Calculated properties

compound	space group	system	method	remark	smallest-magnitude principal component of the Ir-193 HFC tensor [MHz]	principal value of A(¹⁹³Ir) of intermediate magnitude [MHz]	iridium-193 hyperfine tensor eigenvalue with the largest absolute value [MHz]
alpha-quartz O2Si	-	interstitial Ir atom, charge 0, spin 1/2, about C1 symmetry, nucleus: Ir with 2 O at 1.97 to 2.11 Å and 1 Si at 2.25 Å, part of the defect and with the most spin	HSE	transition-metal guests' couplings missed their lab check; much of the isotropic part may be the PAW potential's error; the PAW potential made test molecules' isotropic parts too large; the orbital term is left out, and may be large; the isotropic part lacks core polarization; in a test radical the isotropic part was over 25% off the all-electron value	296	328	345
zinc blende AsGa	#216	Ir dopant on a Ga site, charge 0, spin 1, about Cs symmetry, nucleus: Ir with 4 As at 2.38 to 2.41 Å, part of the defect and with the most spin	HSE	transition-metal guests' couplings missed their lab check; the ground state is unsure; much of the isotropic part may be the PAW potential's error; the PAW potential made test molecules' isotropic parts too large; the orbital term is left out, and may be large; the isotropic part lacks core polarization; in a test radical the isotropic part was over 25% off the all-electron value	-22.0	-28.7	-58.2